Calculated properties

N on O's site with added H near the interface of amorphous Al2O3 on amorphous InGaZnO4, 2.5 Å into the amorphous InGaZnO4 from interface 1 by r2SCAN (remark: one site in one model; not checked against measurements) => binding energy (positive if bound) relative to a free H atom (charge 0 before and after) 4.49 eV, binding energy (positive if bound) relative to a free H atom (Fermi level at the CBM of amorphous InGaZnO4) 3.85 eV
nitrogen on oxygen's site with extra hydrogen near the interface of amorphous SiO$_{2}$ on amorphous InGaZnO$_{4}$, model 2, d$_{int}$ = 1.8 Å (in a-SiO$_{2}$, from interface #1) by HSE06 (remark: one site in one model; not checked against measurements) => binding energy (positive if bound) relative to a free H atom (charge 0 before and after) 5.03 eV, binding energy (positive if bound) relative to a free H atom (Fermi level at mid-gap of amorphous InGaZnO4) 4.89 eV, binding energy (positive if bound) relative to a free H atom (Fermi level at the CBM of amorphous InGaZnO4) 4.89 eV
an O vacancy with added H near the interface of amorphous HfO2 on amorphous In3GaZn2O8, 0.8 Å into the amorphous HfO2 from interface 1 by r2SCAN (remark: one site in one model; the defect moves or rebonds away from this site; a lower structure may be missing; the passivant doesn't stay bonded at the defect; not checked against measurements) => binding energy (positive if bound) relative to a free H atom (Fermi level at the VBM of amorphous In3GaZn2O8) 3.62 eV, binding energy (positive if bound) relative to a free H atom (Fermi level at mid-gap of amorphous In3GaZn2O8) 3.03 eV, binding energy (positive if bound) relative to a free H atom (Fermi level at the CBM of amorphous In3GaZn2O8) 2.44 eV
oxygen vacancy with incorporated hydrogen near the interface between amorphous HfO$_{2}$ and the amorphous InGaZn$_{4}$O$_{7}$ beneath it, d$_{int}$ = 0.9 Å (in a-InGaZn$_{4}$O$_{7}$, from interface #2) by HSE06 (remark: one site in one model; the passivant doesn't stay bonded at the defect; a nearby site is lower; a lower state of another sort isn't counted; includes a wider rearrangement of the stack; not checked against measurements) => binding energy (positive if bound) relative to a free H atom (Fermi level at the CBM of amorphous InGaZn4O7) 3.37 eV